DFT results

We ran HSE06-D3//r²SCAN+rVV10 on HNEtMe adsorbed on β-Si3N4(0001) with 6.0 NH2 and 6.0 NH per nm² (coverage 0.67 per nm², intact) (remark: not checked against measurements) and found that its adsorption energy (negative if bound) is -0.46 eV.
We ran a collision-limit estimate on CCSD(T)//PBE0-D3(BJ) on the gas-phase reaction SeH(NEtMe) → SeH + NEtMe (remark: not checked against measurements) and found that its log10 of an upper bound on the high-pressure rate constant in s⁻¹ (200 °C) is -4.2, its log10 of an upper bound on the high-pressure rate constant in s⁻¹ (300 °C) is -0.4 and its log10 of an upper bound on the high-pressure rate constant in s⁻¹ (400 °C) is 2.3.
We ran RPBE on V_Al in Al3Li (space group Pm-3m) (remark: the same calculation in r2SCAN missed its lab check on diffusion in compounds; its lowest form is Li vacancy plus Li on Al's site) and found that its effective formation energy (stoichiometric crystal at 300 °C) is 0.82 eV.
We ran HSE06 hybrid DFT on As on Ge's site next to a vacancy of Ge in rutile GeO2 (space group P42/mnm) (in its lowest form at each charge) (remark: not checked against measurements) and found that its lowest principal value of the elastic dipole (positive if it expands the crystal) (charge -3, Fermi level at the valence band top) is 4.1 eV, its middle principal value of the elastic dipole (positive if it expands the crystal) (charge -3, Fermi level at the valence band top) is 8.5 eV and its highest principal value of the elastic dipole (positive if it expands the crystal) (charge -3, Fermi level at the valence band top) is 13.3 eV.
We ran ωB97X-D3(BJ) on gaseous Zr(MeCp)(OMe)⁻ (doublet, anion of: methoxo(methylcyclopentadienyl)zirconium) (remark: a ground state's spin is unsure) and found that its shortest Zr-C distance (center to ligand) is 2.503 Å, its longest Zr-C distance (center to ligand) is 2.614 Å, its Zr-O distance is 1.951 Å and its MeCp-Zr-O angle is 178 degrees.
We ran r²SCAN+rVV10 on a C atom (in C6H6N; bonded to N and 2 C) of the adsorbed product of the step OH* + aniline → NHPh* + H2O on hydroxylated α-Al2O3(0001) surface with 15.3 bridging OH groups per nm² (coverage 0.73 per nm²) (remark: the product may have lower forms) and found that its bond length C-N is 1.40 Å, its bond length C-C is 1.41 Å and its height above the adsorbate-free surface's top heavy atom is 1.6 Å.
When a pseudomorphic Ag overlayer on Re(0001) is calculated with r²SCAN+rVV10 (remark: this method missed its lab check on wetting), the energy per atom to add monolayer 1 from the unstrained bulk metal (negative if it wets) is -0.22 eV, the energy per atom to add monolayer 2 from the unstrained bulk metal is -0.01 eV, the energy per atom to add monolayer 3 from the unstrained bulk metal is 0.02 eV, the change in surface energy from the first monolayer, against the bulk metal is -0.53 J/m², the binding energy per atom of the first monolayer against free atoms (positive if bound) is 3.39 eV and the energy per atom to bury the first monolayer under the substrate's top layer is 1.70 eV.
We ran HSE06 on r²SCAN geometries on an O atom (bonded to 1 Ga and 3 Zn; 2.73 Å from the defect) at interstitial H (charge +1; as a hydroxyl; nearest metals Ga at 2.4 Å, Zn at 2.4 Å, Zn at 2.4 Å, Zn at 2.7 Å and Zn at 2.9 Å) in amorphous Ga-Zn oxide (Ga:Zn = 1:2) (remark: such values missed their lab check; a learned potential made the glass; includes a lasting rearrangement of the glass) and found that its quadrupole coupling C_Q of ¹⁷O is 3.67 MHz.
When the transition state of the gas-phase oxidative addition Ru(cod)(CO)2 + H2 → RuH2(cod)(CO)2 (singlet path, step 2 of 2; cod: 1,5-cyclooctadiene) is calculated with ωB97X-D3(BJ), the H-H distance (bond that the reaction breaks) is 1.05 Å, the H-H Mayer bond order (bond that the reaction breaks) is 0.40 and the Ru-H distance (bond that the reaction forms) is 1.67 Å.
We ran HSE06 hybrid DFT on O vacancy with 2 added H atoms near the amorphous HfO2/amorphous InGaZnO4 interface (0.8 Å into the amorphous InGaZnO4 from interface 1) (remark: one site in one model; a nearby site is lower; a lower state of another sort isn't counted; includes a wider rearrangement of the stack; a lower structure may be missing; the passivant doesn't stay bonded at the defect; not checked against measurements) and found that its binding energy (positive if bound) relative to 2 separate atoms of interstitial H 5.8 Å into the amorphous InGaZnO4 (Fermi level at the VBM of amorphous InGaZnO4) is -0.59 eV, its binding energy (positive if bound) relative to 2 separate atoms of interstitial H 5.8 Å into the amorphous InGaZnO4 (Fermi level at mid-gap of amorphous InGaZnO4) is -0.59 eV and its binding energy (positive if bound) relative to 2 separate atoms of interstitial H 5.8 Å into the amorphous InGaZnO4 (Fermi level at the CBM of amorphous InGaZnO4) is -0.59 eV.
We ran HSE06 on r²SCAN geometries on an In atom (bonded to 6 O; to 5 O without the defect; 3.95 Å from the defect) at an O vacancy holding one H (charge +1; as H on metal; the missing O was bonded to 4 In; nearest metals In at 2.2 Å, In at 2.3 Å, In at 2.5 Å, In at 2.7 Å and Zn at 2.9 Å) in amorphous In-Zn oxide (In:Zn = 5:1) (remark: such values missed their lab check, which had only other elements; a learned potential made the glass) and found that its quadrupole coupling C_Q of ¹¹⁵In is 264 MHz.
We ran HSE06 on r²SCAN+rVV10 geometries on rs-AlN with 4.17 cation% Ca and 4.17 cation% Si (stress-free, one quasi-random Al44Ca2Si2N48 cell) (remark: the same calculation in r2SCAN+rVV10 missed its lab check) and found that its energy relative to the wurtzite phase is 342.3 meV per formula unit.